Calculated properties

We ran r2SCAN, with independent particles on Au5Sn6 (C2/m, monoclinic) and found that its k (film, λ = 248 nm) is 2.00 and its thin-film refractive index (n) at λ = 248 nm is 0.84.
We ran r2SCAN with the gap of HSE06, with independent particles on Li3In2AlTe6 (I-42d) and found that its k (film, λ = 248 nm) is 1.45 and its thin-film refractive index (n) at λ = 248 nm is 2.86.
We ran r2SCAN, with independent particles on CuMnS2 (I-42d, tetragonal) and found that its k (film, λ = 248 nm) is 0.49 and its thin-film refractive index (n) at λ = 248 nm is 2.37.
We ran r2SCAN+U with the gap of HSE06, with independent particles on Mn5Ti3Ge2O20 (P2/c) and found that its k (film, λ = 248 nm) is 1.56 and its thin-film refractive index (n) at λ = 248 nm is 3.08.
We ran r2SCAN with the gap of HSE06, with independent particles on Li2CdSiTe4 (I-4, tetragonal) and found that its k (film, λ = 248 nm) is 1.76 and its thin-film refractive index (n) at λ = 248 nm is 2.57.
When Sr5La19Bi3S29 (P1, triclinic) is calculated with r2SCAN with the gap of HSE06, with independent particles, the k (film, λ = 248 nm) is 1.70 and the thin-film refractive index (n) at λ = 248 nm is 2.76.
We ran r2SCAN, with independent particles on MgTa2N3 (P63/mcm) and found that its k (film, λ = 248 nm) is 1.30 and its thin-film refractive index (n) at λ = 248 nm is 2.80.
When La2NiP2 (P63/mmc, hexagonal) is calculated with r2SCAN, with independent particles, the k (film, λ = 248 nm) is 1.75 and the thin-film refractive index (n) at λ = 248 nm is 2.29.
We ran r2SCAN+rVV10 with the gap of HSE06, with independent particles on AgBi8Cu7O8Se2S6 (C2) and found that its k (film, λ = 248 nm) is 1.59 and its thin-film refractive index (n) at λ = 248 nm is 2.78.
We ran r2SCAN+U with the gap of HSE06, with independent particles on monoclinic copper(II) oxide (C2/c, monoclinic) and found that its k (film, λ = 248 nm) is 0.81 and its thin-film refractive index (n) at λ = 248 nm is 2.71.
When MgTi2N3 (Fddd, orthorhombic) is calculated with r2SCAN, with independent particles, the k (film, λ = 248 nm) is 1.42 and the thin-film refractive index (n) at λ = 248 nm is 2.87.
We ran r2SCAN+rVV10, with independent particles on AlB2-type VB2 (P6/mmm) and found that its k (film, λ = 248 nm) is 1.88 and its thin-film refractive index (n) at λ = 248 nm is 2.08.
When TaW4H (Cmcm, orthorhombic) is calculated with r2SCAN+D4, with independent particles, the k (film, λ = 248 nm) is 3.10 and the thin-film refractive index (n) at λ = 248 nm is 3.24.
We ran r2SCAN+D4 with the gap of HSE06, with independent particles on Li2Ag4Te3 (P-3m1, trigonal) and found that its k (film, λ = 248 nm) is 1.67 and its thin-film refractive index (n) at λ = 248 nm is 2.69.
We ran r2SCAN+D4 with the gap of HSE06, with independent particles on Li4Cd2P2Se (P-3m1, trigonal) and found that its k (film, λ = 248 nm) is 2.16 and its thin-film refractive index (n) at λ = 248 nm is 3.19.
When Pt2ThSe4 (C2/m, monoclinic) is calculated with r2SCAN+rVV10 with the gap of HSE06, with independent particles, the k (film, λ = 248 nm) is 2.24 and the thin-film refractive index (n) at λ = 248 nm is 2.47.